At the scalar-relativistic r2SCAN level, an isolated pair of neutral Kr and Sr atoms (lowest electronic state found, spin-unrestricted) shows a ⟨S²⟩ at 2.2 Å of 0.00, a ⟨S²⟩ at 2.4 Å of 0.00, a ⟨S²⟩ at 2.6 Å of 0.00, a ⟨S²⟩ at 2.8 Å of 0.00, a ⟨S²⟩ at 3 Å of 0.00 and a ⟨S²⟩ at 3.25 Å of 0.00.
According to scalar-relativistic r2SCAN, an isolated pair of neutral Ne and Ti atoms (lowest electronic state found, spin-unrestricted) has a ⟨S²⟩ at 0.9 Å of 2.08, a ⟨S²⟩ at 1 Å of 2.05, a ⟨S²⟩ at 1.1 Å of 2.04, a ⟨S²⟩ at 1.2 Å of 2.05, a ⟨S²⟩ at 1.3 Å of 2.08 and a ⟨S²⟩ at 1.4 Å of 2.19.